Al$_{2}$O$_{3}$(1$\bar{1}$02) (α phase, clean surface), ordered monolayer of the amine C4H11N (R-NH2 → RNH2*, R = butyl), 2.74 molecules per nm², 2 per cell by optB88-vdW on rev-vdW-DF2 geometries (remark: not checked against measurements) -> monolayer formation energy per molecule from the uncoated substrate and the vapor (negative values favorable) -2.23 eV
amorphous mixed oxide of indium, gallium and zinc in the atomic proportions 4:1:1, Zn atom (bonded to 4 O; 3.87 Å from the defect) at an O vacancy holding one H (charge +1; as H on metal; the missing O was bonded to 2 In, 1 Ga and 1 Zn; nearest metals Ga at 1.6 Å, Zn at 2.1 Å, In at 2.4 Å, In at 2.5 Å and Ga at 3.2 Å) by LAK on r2SCAN geometries (remark: such values missed their lab check; a learned potential made the glass) -> ⁶⁷Zn C_Q -20.7 MHz